AsS2 [R-3m]; LDA; density of states within about 0.2 eV of the Fermi level 0.501 states/eV per atom
In₂ZrCl₆ [#164], in the In₂TiCl₆ lattice; r2SCAN+rVV10; mean distance to the nearest neighbour 2.646 Å; mean distance from the Zr site to its 6 nearest neighbours 2.452 Å